DFT results

r2SCAN+rVV10 predicts that one CO molecule in low-density amorphous SiO$_{2}$ network (guest stationary in the most stable position of one cell, its centre 3.05 Å from the nearest atom of the empty glass, nearest guest–host pair C–O at 2.93 Å) (remark: the glass is a bond-switching model) has a harmonic wavenumber ν̃ of the highest-frequency guest mode in a rigid glass matrix of 2180 cm-1, a 2nd highest harmonic vibrational wavenumber of the guest in the rigid glass of 180 cm-1, an ω$_{harm}$ of the guest (3rd highest mode, fixed host) of 90 cm-1, a harmonic vibrational frequency of the guest's 4th highest mode with the glass atoms frozen of 80 cm-1, a harmonic vibrational frequency of the guest's 5th highest mode with the glass atoms frozen of 70 cm-1 and a harmonic vibrational frequency of the guest's 6th highest mode with the glass atoms frozen of 40 cm-1.
r2SCAN+rVV10 gives one HCl molecule in amorphous SiO$_{2}$ with one OH group per six Si atoms (Si$_{36}$O$_{75}$H$_{6}$ model) (TS geometry at one supercell's bottleneck, ringed by 7 Si and 7 O atoms and centred 2 Å from the nearest atom of the empty host, with a closest H–O contact of 1.82 Å) (remark: the glass is a bond-switching model; a lower path may be missing) a harmonic wavenumber ν̃ of the highest-frequency guest mode in a rigid glass matrix of 2600 cm-1, a 2nd highest harmonic vibrational wavenumber of the guest in the rigid glass of 550 cm-1, an ω$_{harm}$ of the guest (3rd highest mode, fixed host) of 480 cm-1, a harmonic vibrational frequency of the guest's 4th highest mode with the glass atoms frozen of 270 cm-1 and a harmonic vibrational frequency of the guest's 5th highest mode with the glass atoms frozen of 170 cm-1.
r2SCAN+rVV10 predicts that one H2O molecule in amorphous SiOCN containing 11 atomic percent hydrogen (modeled as Si$_{40}$O$_{40}$N$_{18}$C$_{10}$H$_{14}$) (guest stationary in the most stable position of one cell, its centre 1.99 Å from the nearest atom of the empty glass, nearest guest–host pair H–N at 1.83 Å) (remark: the glass is a bond-switching model; for the intact gas, which may also react with the glass) has a harmonic wavenumber ν̃ of the highest-frequency guest mode in a rigid glass matrix of 3810 cm-1, a 2nd highest harmonic vibrational wavenumber of the guest in the rigid glass of 3280 cm-1, an ω$_{harm}$ of the guest (3rd highest mode, fixed host) of 1620 cm-1, a harmonic vibrational frequency of the guest's 4th highest mode with the glass atoms frozen of 770 cm-1, a harmonic vibrational frequency of the guest's 5th highest mode with the glass atoms frozen of 540 cm-1 and a harmonic vibrational frequency of the guest's 6th highest mode with the glass atoms frozen of 340 cm-1.
r2SCAN+rVV10 gives one HCl molecule in OSG network (SiCOH) of composition Si$_{22}$C$_{22}$O$_{33}$H$_{66}$ with as many CH3 groups as silicon atoms (at the transition state in the bottleneck of one simulation cell, centered 1.94 Å from the nearest atom of the unperturbed glass, shortest contact H···O 1.60 Å) (remark: the glass is a bond-switching model; a lower path may be missing) a harmonic wavenumber ν̃ of the highest-frequency guest mode in a rigid glass matrix of 2370 cm-1, a 2nd highest harmonic vibrational wavenumber of the guest in the rigid glass of 760 cm-1, an ω$_{harm}$ of the guest (3rd highest mode, fixed host) of 520 cm-1, a harmonic vibrational frequency of the guest's 4th highest mode with the glass atoms frozen of 210 cm-1 and a harmonic vibrational frequency of the guest's 5th highest mode with the glass atoms frozen of 100 cm-1.
r2SCAN+rVV10 gives one CO molecule in Si$_{27}$C$_{18}$O$_{45}$H$_{54}$ model of organosilicate glass (SiCOH) with a methyl-to-silicon ratio of 2:3 (at the transition state in the bottleneck of one simulation cell, centered 2.22 Å from the nearest atom of the unperturbed glass, shortest contact C···H 2.38 Å) (remark: the glass is a bond-switching model; a lower path may be missing; the top is approximate, as no saddle converged) a harmonic wavenumber ν̃ of the highest-frequency guest mode in a rigid glass matrix of 2180 cm-1, a 2nd highest harmonic vibrational wavenumber of the guest in the rigid glass of 170 cm-1, an ω$_{harm}$ of the guest (3rd highest mode, fixed host) of 120 cm-1, a harmonic vibrational frequency of the guest's 4th highest mode with the glass atoms frozen of 80 cm-1 and a harmonic vibrational frequency of the guest's 5th highest mode with the glass atoms frozen of 50 cm-1.
r2SCAN+rVV10 gives one CH4 molecule in hydrogenated amorphous silicon carbonitride (SiCN:H) with 39% H (modelled as Si36N22C28H54) (at one cell's lowest site, centred 2.33 Å from the nearest atom of the undisturbed glass, closest contact H to H 2.15 Å, at rest) (remark: the glass is a bond-switching model) a harmonic vibrational frequency of the guest's 13th highest mode with the glass atoms frozen of 170 cm-1, a harmonic vibrational frequency of the guest's 14th highest mode with the glass atoms frozen of 150 cm-1 and a harmonic vibrational frequency of the guest's 15th highest mode with the glass atoms frozen of 130 cm-1.
r2SCAN+rVV10 gives one Xe atom in amorphous Si4O5N2 (at one cell's bottleneck, in a ring of 6 Si, 1 N and 5 O atoms, centred 1.95 Å from the nearest atom of the undisturbed glass, closest contact Xe to O 2.69 Å, at the transition state) (remark: a learned potential made the glass) a harmonic wavenumber ν̃ of the highest-frequency guest mode in a rigid glass matrix of 200 cm-1 and a 2nd highest harmonic vibrational wavenumber of the guest in the rigid glass of 160 cm-1.
r2SCAN+rVV10 predicts that one CH4 molecule in hydrogenated amorphous silicon carbonitride (SiCN:H) with 21% H (modelled as Si46N32C26H28) (at one cell's lowest site, centred 1.74 Å from the nearest atom of the undisturbed glass, closest contact H to H 2.13 Å, at rest) (remark: the glass is a bond-switching model; bonds of the glass change; for the intact gas, which may also react with the glass; counted from a lower form of the glass) has a harmonic wavenumber ν̃ of the highest-frequency guest mode in a rigid glass matrix of 3130 cm-1, a 2nd highest harmonic vibrational wavenumber of the guest in the rigid glass of 3120 cm-1, an ω$_{harm}$ of the guest (3rd highest mode, fixed host) of 3080 cm-1, a harmonic vibrational frequency of the guest's 4th highest mode with the glass atoms frozen of 2980 cm-1, a harmonic vibrational frequency of the guest's 5th highest mode with the glass atoms frozen of 1530 cm-1 and a harmonic vibrational frequency of the guest's 6th highest mode with the glass atoms frozen of 1520 cm-1.